DFT results

HSE run on LaInPO (space group R-3m) finished: computed smallest direct gap = 2.41 eV, computed band gap including spin-orbit coupling = 2.41 eV
HSE run on Sr₃MgRe₂N₆ (space group P-3m1) finished: computed smallest direct gap = 2.17 eV, computed band gap including spin-orbit coupling = 2.01 eV, computed direct gap E_g,dir with spin-orbit coupling included = 2.11 eV